First-principles data

| Formula | Space group | Case | Functional | Remark | Result | experiment |
|---|---|---|---|---|---|---|
| Sr3Lu4O9 | R32 | - | r2SCAN0 | - | theoretical band gap 5.74 eV | - |
| PaAsSe | P4/nmm | - | GGA-PBEsol | the magnetic order is undecided | net magnetization 0.00 μB per atom | - |
| BaSr3Sc2Ta2O12 | Pn-3 | - | r²SCAN | - | net magnetization 0.00 μB per atom | - |
| KUS3 | Pnma | - | r²SCAN | - | formation energy -1.61 eV atom⁻¹ | - |
| Hg2Si3S8(110) | P-4 | - | r2SCAN+rVV10 | - | surface energy σ 0.83 J/m² | - |
| Nb2ON2F | Cmmm | - | r2SCAN, from the optical spectrum | - | intraband plasma frequency 4.61 eV | - |
| TiSnO4 | I41md | - | r²SCAN | - | volume 11.3 Å³ per atom | - |
| Pb5Cu2Se6 | Cm | - | HSE | - | net magnetization 0.00 μB per atom | - |
| AsP | Cmc21 | - | r2SCAN+D4 | - | modulus of elasticity in shear 20 GPa; Young's modulus of elasticity 50 GPa | - |
| Tm8CAs6 | Fm-3m | - | r²SCAN | - | compression modulus 83 GPa | - |
| Pb8S11 | C2 | temperature: 300, bands: hse06, carriers: holes, doping: 19 | derived from HSE06 and from r2SCAN's bands fitted to HSE06's (with spin-orbit coupling) | - | theoretical band gap including spin-orbit coupling 0.74 eV | - |
| MgCd3Te4 | Amm2 | - | r2SCAN+rVV10 | - | calculated density 5.28 g cm⁻³; energy above the convex hull of competing phases 2 meV/atom; cohesive energy 2.62 eV atom⁻¹ | - |
| BAsO3 | Pna21 | - | r²SCAN | - | compression modulus 11 GPa | - |
| K2RuSnH6 | Fm-3m | - | r²SCAN | - | volume 12.6 Å³ per atom | - |
| Cu3Au3Ta2Te8 | R3m | temperature: 600, bands: hse06, carriers: electrons, doping: 19 | strained cells' levels (r2SCAN, without spin-orbit coupling) | - | electron deformation potential 0.7 eV | - |
| C36 TaZn2 | P63/mmc | - | the bands' velocities (r2SCAN, with PBEsol's spin-orbit correction) | - | unscreened plasma frequency ω_p from the r²SCAN functional 2.74 eV | - |
| Na4Ag2O | I4/mmm | - | r²SCAN | - | net magnetization 0.00 μB per atom | - |
| LaSm2Th4N7 | P63/mmc | - | r²SCAN | - | lowest principal plasma energy 3.26 eV; plasma frequency anisotropy ω_p,mid/ω_p,max along the principal axes 1; solar-weighted absorptance of a planar surface 49 %; visible light transmittance of a film 10 nm thick 83 %; plasmonic quality factor −ε_1/ε_2 at 633 nm 0.76; 633 nm reflectivity 42 % | - |
| BeSiO3 | Ibam | - | r²SCAN | - | volume 10.5 Å³ per atom | - |
| pentatitanium trisilicide | I4/mcm | - | r²SCAN | - | net magnetization 0.00 μB per atom | - |
| Ag2MgSiTe4 | I-4 | - | r2SCAN+rVV10 | - | compression modulus 46 GPa | - |
| Y2ScC2 | P-3m1 | - | r2SCAN+D4 | - | modulus of elasticity in shear 28 GPa; Young's modulus of elasticity 73 GPa | - |
| Fe2Pt3 | Fdd2 | - | r²SCAN | - | calculated density 16.00 g cm⁻³; energy above the convex hull of competing phases 86 meV/atom; cohesive energy 5.51 eV atom⁻¹; density of states at the Fermi level 0.65 per eV per atom | - |
| vanadium pentoxide(110) | Ama2 | - | r²SCAN | - | surface energy σ 0.31 J/m² | - |
| Li3Rh2 | P63/mmc | - | r²SCAN | - | calculated density 5.42 g cm⁻³; energy above the convex hull of competing phases 51 meV/atom; cohesive energy 3.26 eV atom⁻¹; density of states at the Fermi level 0.54 per eV per atom | - |
| Cu5MgGe2O8 | C2/m | - | r²SCAN | - | calculated density 5.79 g cm⁻³; energy above the convex hull of competing phases 22 meV/atom; cohesive energy 4.57 eV atom⁻¹ | - |
| 2H-MoTe2 | P63/mmc | - | r2SCAN+D4 | - | calculated density 7.51 g cm⁻³; energy above the convex hull of competing phases -79 meV/atom | density 7.7 g/cm³ (hexagonal, 298 K) |
| YNb3O6 | P-62m | temperature: 300 | r²SCAN | - | largest principal value of the r2SCAN BTE lattice thermal conductivity tensor at 300 K 40.85 W m⁻¹ K⁻¹; direction-averaged phonon thermal conductivity of the isotopically pure crystal at 300 K from the Boltzmann transport equation with r2SCAN 32.71 W m⁻¹ K⁻¹; relative weight of four-phonon processes in the scattering of heat-conducting phonons at 300 K (r2SCAN Boltzmann transport) 2.4 %; phonon mean free path at 50% cumulative lattice thermal conductivity at 300 K (BTE, r2SCAN) 55.3 nm; lattice thermal conductivity along the a axis at 300 K from the Boltzmann transport equation with r2SCAN 40.85 W m⁻¹ K⁻¹; r2SCAN lattice thermal conductivity κ_L in the b direction at 300 K from the phonon Boltzmann equation 40.85 W m⁻¹ K⁻¹ | - |
| Y3AlS6 | Cmc21 | - | r2SCAN with the gap of HSE06, with independent particles | - | largest principal refractive index in the long-wavelength limit 2.42; WDD single-effective-oscillator energy E_o 6.5 eV | - |
| LiAg2Sb | Fm-3m | - | r2SCAN, from the Fermi surface | - | mean plasma frequency 2.94 eV | - |
| CsNbWTe4 | Pbcm | temperature: 600, bands: hse06, carriers: holes, doping: 19 | perturbation theory (r2SCAN) | - | ion-clamped dielectric constant passed to AMSET 10.7 | - |
| TlNi3ScHf3Te8 | Pm | - | Boltzmann equation in the hybrid HSE06 | - | coherence fraction κ_C/κ_L at 300 K (HSE06, BTE) 10.43 %; lattice thermal conductivity anisotropy ratio κ_max/κ_min at 300 K (BTE, HSE06) 17.74; lattice contribution to the thermal conductivity at 300 K, minimized over direction (Boltzmann equation, HSE06 hybrid functional) 0.11 W m⁻¹ K⁻¹; HSE06-BTE average phonon linewidth normalized by frequency at 300 K 2.53 %; Tr(κ_ph)/3 at 300 K at the HSE06 level 0.98 W m⁻¹ K⁻¹ | - |